Formula  Space group  Case  Theory  Remark  ΔE_sub [eV]
YRhPdIn  F-43m  Au replacing Rh (AuRh), substituted fraction x = 1/8  PET-OMat-S (machine-learned potential)  -  -0.03
Cd7Se3Te4  R3m  As replacing Te (AsTe) (site 1 of 4), substituted fraction x = 1/12  r2SCAN+D4  -  1.53
CdZn5SSe5  P3m1  In replacing Zn (InZn) (site 1 of 5), substituted fraction x = 1/15  LDA  doubtful: it includes the strain energy of another functional's geometry  1.44
Y2Ni4ZnAs3  C222  Au replacing Ni (AuNi) (site 2 of 3), substituted fraction x = 1/12  r2SCAN  -  0.99
MoSi2-type Ti2Pd  I4/mmm  Mo substituting for Ti, 1 in 18  PBEsol  doubtful  1.09
monoclinic lanthanum monosilicate  -  Bi replacing Si (BiSi), substituted fraction x = 1/4  HSE06  -  8.68
ordered Hf0.5Zr0.5As0.5P0.5  P-3m1  Y replacing Hf (YHf), substituted fraction x = 1/8  HSE06  -  -0.45
Ga3Al4N7  Cm  Ge replacing Ga (GeGa) (site 1 of 3), substituted fraction x = 1/6  HSE06  -  2.82
In2S3  R-3c  Se substituting for S, 1 in 24  MS0  doubtful: it includes the strain energy of another functional's geometry  0.25
Hf4S7Te  Pm  Bi substituting for Te, 1 in 4  r2SCAN+D3(BJ)  -  1.79
CdZn2S2Te  Imm2  Br replacing Te (BrTe), substituted fraction x = 1/5  r2SCAN+D4  doubtful: a missing or small moment may come from starting with too little spin, or none  0.05
LiCo6Ge6  P-31m  Al replacing Ge (AlGe) (site 3 of 3), substituted fraction x = 1/18  PBEsol  -  0.00